Task: estimate the r2SCAN result for a neutral Na-on-Li antisite in NaLiSiH6 [P312] (72-atom cell).
Answer: mean radial shift ⟨Δr⟩ of the defect's first neighbours (negative if inward) 0.170 angstrom and largest atomic shift in the host crystal 0.190 angstrom

Task: estimate the PBEsol result for the Cr2W(001) surface [I4/mmm] (13.2 Å film).
Answer: net magnetization 0.4 μB/atom

Task: estimate the MACE-MPA-0 (machine-learned potential) result for WYO4 [Cmmm].
Answer: B_0 169 GPa

Task: estimate the HSEsol result for the neutral point defect Va_Se (next to 2 Sb and 1 Sc) in a sheet of ScSbSe2Te (30-atom cell).
Answer: calculated widest gap in the density of states around E_F 0.446 eV and calculated energy gap between occupied and unoccupied states 0.446 eV

Task: estimate the PBEsol result for the (100) surface of VMoTaO6 [P-421m] (7.1 Å film) (remark: doubtful).
Answer: work function 4.9 eV

Q: What does HSE06 give for a neutral Mg-on-Zn antisite (site 2 of 2) in MgHg2Zn2S5 [R3m] (30-atom cell, from the pure elements)?
A: The formation enthalpy is -1.3 eV.

Q: What does r2SCAN give for La3Y2Sc4Ga6 [F222]?
A: The E_f is -0.6 eV per atom.

Task: estimate the HSE06 result for a neutral Al vacancy in Sr2PtAl [R3m] (28-atom cell).
Answer: average DOS within approximately ±0.4 eV of the Fermi level 0.618 states/eV per atom

Task: estimate the HSE06 result for a neutral Cu-on-Y antisite (14-fold site) in Y6CuBi2 [P31m] (27-atom cell).
Answer: average DOS within approximately ±0.4 eV of the Fermi level 0.602 states/eV per atom, spin polarisation in the vicinity of the Fermi level -1.98 %, net μ_spin per cell 13.41 Bohr magnetons and largest local spin magnetic moment μ_spin 0.527 Bohr magnetons

Q: What does r2SCAN give for the CuSr2O2Br(11-20) surface [R-3m] (6.0 Å film)?
A: The EA is 1.5 eV.

Q: What does HSE06 give for PdB11Si4 [P1] (close pair)?
A: The calculated widest gap in the density of states around E_F is 0.949 eV and the calculated energy gap between occupied and unoccupied states is 0.949 eV.

Task: estimate the PET-OMAD-S (machine-learned potential) result for NbTiSc2Ge2 [P-4m2] (remark: without LO-TO splitting).
Answer: highest Γ-point phonon frequency 282 cm-1

Q: What does vdW-DF-cx give for the (010) surface of Hf3NbCN2 [Imm2] (9.0 Å film)?
A: The work function is 2.9 eV.

Q: What does r2SCAN give for D03 YMg3?
A: The average DOS within approximately ±0.4 eV of the Fermi level is 0.430 states/eV per atom.

Q: What does r2SCAN give for the PdNb(100) surface [C2/m] (9.1 Å film)?
A: The average DOS within approximately ±0.2 eV of the Fermi level is 0.937 states/eV per atom.

Q: What does PBEsol give for InAu2SbBi2 [R3m] (remark: without LO-TO splitting)?
A: The highest Γ-point phonon frequency is 122 cm-1.

Task: estimate the r2SCAN result for Pt5Rh5Nb2 [C2/m].
Answer: volume 15 Å^3/atom

Task: estimate the mBEEF result for InAg2Sr2 [C2/c] (remark: doubtful: it includes the strain energy of another functional's geometry).
Answer: E_f -0.4 eV per atom

Q: What does HSE12s+SOC give for the RhNb(101) surface [P4/mmm] (11.4 Å film)?
A: The calculated energy gap is 0.0 eV.
Experiment gives bulk RhNb (L1_0, P4/mmm) a band gap of 0 eV (a metal, no gap).

Task: estimate the r²SCAN+rVV10 result for the neutral point defect Va_N (site 3 of 4) in Al4ZnGeN6 [Cm] (36-atom cell).
Answer: net μ_spin per cell 1 Bohr magnetons and largest local spin magnetic moment μ_spin 0.099 Bohr magnetons

Q: What does LDA give for the neutral point defect Sn_Ag in Sn2Ag [I4/mmm] (27-atom cell)?
A: The average DOS within approximately ±0.4 eV of the Fermi level is 0.396 states/eV per atom.

Q: What does PBEsol+DMFT give for CrLaCl3F3 [Fmm2]?
A: The maximum PM-phase persistent d-shell moment is 2.974 Bohr magnetons and the largest instantaneous d-shell moment m_inst is 3.093 Bohr magnetons.

Task: estimate the r2SCAN result for the Pt8Ge(100) surface [I4/mmm] (8.3 Å film).
Answer: work function 5.1 eV

Q: What does r²SCAN+rVV10 give for the point defect Rh_In (site 2 of 2) in In3Te4 [R-3m] (1 in 12)?
A: The unit-cell edge length a is 4.249 angstrom, the length of lattice vector c is 40.54 angstrom, the average nearest-neighbor distance at the 6-coordinate dopant site is 2.713 angstrom and the ΔV/V (per-atom volumes) is -2.638 %.

Task: estimate the vdW-DF2 result for In8Au4Ti3Zr [I4/mmm] (remark: doubtful: it includes the strain energy of another functional's geometry).
Answer: ΔE_mix vs. P4/mmm TiAuIn2 and P4/mmm ZrAuIn2 2.137 meV per atom

Task: estimate the PBEsol result for AlCuIrZr [F-43m].
Answer: C44 48.01 GPa, Poisson's ratio from the Hill-averaged bulk and shear moduli 0.406, v_L (polycrystal) 4.753 km s⁻¹, v_t (polycrystal) 1.889 km s⁻¹ and Debye temperature derived from elastic moduli 256.5 K

Q: What does PBEsol give for Al2Cu2CoPtTa2 [P-4m2]?
A: The average DOS within approximately ±0.4 eV of the Fermi level is 0.381 states/eV per atom.

Q: What does SevenNet-0 (machine-learned potential) give for the (11-20) surface of Hf3ZrN3 [R3m] (6.4 Å film)?
A: The surface energy γ is 1.6 J m⁻².

Q: What does SevenNet-l3i5 (machine-learned potential) give for the Li3SbO4(110) surface [P2/c] (7.6 Å film)?
A: The surface energy γ is 1.4 J m⁻².

Q: What does HSE06 give for the (010) surface of UCdO4 [Cmmm] (3.5 Å film)?
A: The calculated energy gap is 3.8 eV.

Q: What does BLYP+D3 give for the neutral point defect Va_Mg (site 1 of 2) in Zn2CdMg3O6 [C222] (48-atom cell, from the pure elements) (remark: doubtful: it includes the strain energy of another functional's geometry)?
A: The formation enthalpy is 9.2 eV.

Q: What does HSE06 give for the (100) surface of VCr2Mn [I4/mmm] (4.0 Å film)?
A: The average DOS within approximately ±0.2 eV of the Fermi level is 0.738 states/eV per atom.